First-principles data

Calculations on a neutral Ag_Mg center in MgAg2 (Cmcm) (supercell size: 36 atoms) with DFT-PBEsol yield an electronic DOS in a window of about ±0.4 eV centered on the Fermi energy of 0.322 states/eV per atom. Calculations on Mo3CrN4(10-10) (P-3m1) (4.9 Å thick layer) with DFT-PBE (remark: doubtful) yield an electronic DOS in a window of about ±0.2 eV centered on the Fermi energy of 0.566 states/eV per atom. With PET-OMAD-S (machine-learned potential), we obtain for a Bi_Se center in TaWS2Se2 (P-6m2) (1 out of 8) (remark: doubtful: it includes the strain energy of another functional's geometry) a substitution energy of 1.92 eV. Calculations on a neutral Va_S center (next to 1 Hg and 3 Zn) in Hg2Zn2S3Se (P3m1) (32-atom cell, chemical potentials of the pure elements) with LAK (remark: doubtful: it includes the strain energy of another functional's geometry) yield a formation energy E_f of 1.64 eV. With DFT-PBEsol, we obtain for a neutral Va_S center in ordered PtS0.5Se1.5 (Cm) (36-atom cell, chemical potentials of the pure elements) (remark: doubtful: it includes the strain energy of another functional's geometry) a formation energy E_f of 2.12 eV. With DFT (LDA), we obtain for a N_O center in thenardite (Na2SO4) (Fddd) (1 out of 16) a M_tot per cell of 1 μ_B and a maximum site-projected spin moment of 0.726 μ_B. Calculations on the (111) surface of Ag (Fm-3m) (9.4 Å film) with SCC-DFTB (tight binding) yield an electronic DOS in a window of about ±0.2 eV centered on the Fermi energy of 0.358 states/eV per atom. With DFT-PBEsol, we obtain for Li2HCl (R-3m) (remark: without LO-TO splitting) a highest Γ-point phonon frequency of 745 cm⁻¹. With DFT-PBEsol, we obtain for MoRuSi(1 1 0) (F-43m) (4.1 Å thick layer) a γ_surf of 2.56 J/m2. With PET-OMat-S (machine-learned potential), we obtain for TiAuCu2 (P4/mmm) a bulk elastic modulus of 135 GPa. With rVV10, we obtain for a N_O center in α-SnO (P4/nmm) (x_N = 25%) an electronic DOS in a window of about ±0.4 eV centered on the Fermi energy of 0.231 states/eV per atom. With revPBE, we obtain for Rh2Sn(0 1 0) (Pnma) (4.2 Å thick layer) a vacuum work function of 4.32 eV.